manganese nickel zinc carbide (Mn<sub>2</sub>NiZnC) (space group P4/mmm, #123), spins parallel | PBEsol | highest spin magnetic moment among all atomic sites: 2.052 μB | near-Fermi-level density of states (DOS, window half-width ≈ 0.4 eV): 0.765 states/eV per atom | spin polarization P close to the Fermi level: -32.98 %
Al5GaAs5Se (space group P1), on the lattice of ScAl5As5Se | PBEsol | near-Fermi-level density of states (DOS, window half-width ≈ 0.4 eV): 0.338 states/eV per atom
zirconium cobalt nickel silicide (Zr<sub>4</sub>Co<sub>3</sub>NiSi<sub>4</sub>) (space group I-42m, #121), +0.5% biaxial strain in the (001) plane | PBEsol | out-of-plane strain normal to (001): -0.400 %
barium scandium oxide (Ba<sub>2</sub>Sc<sub>2</sub>O<sub>5</sub>) (space group P4/mmm, #123) | PBEsol (remark: doubtful) | harmonic mean of the directional hole effective masses: 1.108 m0